Simulation summary

| crystal | space group | method | remark | static dielectric constant | measured |
|---|---|---|---|---|---|
| cesium lithium silver chloride Cs2LiAgCl4 | P4mm | GGA-PBEsol | - | 8.2 | - |
| indium gallium nitride InGa2N3 | Cmc21 | r2SCAN+D3(BJ) | - | 10.9 | - |
| magnesium metasilicate | C2/m | GGA-PBEsol | - | 7.5 | MgSiO3 (phase not stated): static permittivity 6 (ceramic, at 1 MHz) |
| orthorhombic indium monosulfide | - | GGA-PBEsol | - | 18.6 | - |
| Al4Sb3As | P-43m | GGA-PBEsol | doubtful | 13.3 | - |
| barium titanium tin oxide Ba2TiSnO6 | Fm-3m | LDA | - | 27.0 | - |
| ZrGeO4 | F222 | GGA-PBEsol | - | 13.2 | - |
| antifluorite lithium sulfide | Fm-3m | GGA-PBEsol | - | 7.5 | - |
| cubic boron phosphide | - | GGA-PBEsol | doubtful | 9.4 | static permittivity 11 (zincblende, 300 K) |
| Ca2F3Br | R3m | GGA-PBEsol | - | 7.6 | - |
| ordered Ge2.5Si0.5N4 | I-4 | LDA | - | 11.2 | - |
| Ca2GaTaO6 | I4/m | GGA-PBEsol | - | 36.9 | Ca(Ga0.5Ta0.5)O3 (alloy, perovskite): static permittivity 25 (ceramic, microwave frequency) |
| sodium yttrium indium sulfide Na3YIn2S6 | C2/m | GGA-PBEsol | - | 15.0 | - |
| ordered Ga0.5Al0.5N | P3m1 | r2SCAN+D3(BJ) | - | 8.8 | - |
| yttrium orthoaluminate | R-3 | GGA-PBEsol | - | 15.4 | YAlO3 (Pnma): static permittivity 16 (298 K) |
| defect chalcopyrite CdGa2Se4 | I-4 | r²SCAN | - | 9.8 | static permittivity 8.2 (along c) |
| elpasolite cesium silver antimony chloride | - | GGA-PBEsol | - | 12.7 | - |
| SbAsO4 | P21/m | PBE+D3(BJ) | - | 19.1 | - |
| K-Ag-Au-Bi compound K4AgAuBi2 | C2/m | GGA-PBE | doubtful | 16.1 | - |
| beta-silicon nitride | - | GGA-PBE | - | 8.2 | static permittivity 7.9 (β, ceramic, 298 K) |
| scandium aluminum indium nitride Sc4AlInN6 | C2 | GGA-PBE | - | 53.4 | - |
| TiGeSi2N4O2 | P1 | GGA-PBE | - | 8.0 | - |
| HfTiN2Br2 | Pmm2 | PBE+D3(BJ) | doubtful | 44.5 | - |
| InGa2Al3P6 | Cm | GGA-PBEsol | - | 11.8 | - |
| HfZrTi2O8 | Pm | GGA-PBEsol | - | 10.8 | - |
| sodium silver copper iodide NaAg2CuI4 | P-42m | GGA-PBE | - | 6.7 | - |
| ordered Hf0.5Zr0.5O2 | Pban | GGA-PBE | - | 158.9 | Hf0.5Zr0.5O2 (alloy, mixed orthorhombic/tetragonal): static permittivity 61 (298 K, 10 nm ALD film, oxygen-deficient (0.1 s ozone dose), 1 kHz, zero bias, small-signal capacitance) |
| hexagonal yttrium oxide | P-3m1 | GGA-PBEsol | - | 19.5 | Y2O3 (cubic, Ia-3): static permittivity 15 |
| Bi2O2BrCl | Imma | PBE+D3(BJ) | - | 41.7 | - |
| zinc-blende gallium phosphide | - | GGA-PBE | - | 13.0 | static permittivity 11.1 (zincblende, 300 K) |
| Mg4TeSSe2 | I-42m | GGA-PBEsol | - | 7.5 | - |
| BeZnCdTe3 | Cc | GGA-PBEsol | - | 10.9 | - |